DFT results

formula & symmetry & method & real dielectric function ε$_1$(633 nm) & ε″(633 nm) \\
\hline
orthorhombic La$_6$PdAg$_5$ & Cmmm & r2SCAN & -1.9 & 11 \\
hexagonal Hf$_4$ZnSnC$_2$ & P$\bar{6}$m2 & r2SCAN & -0.78 & 22 \\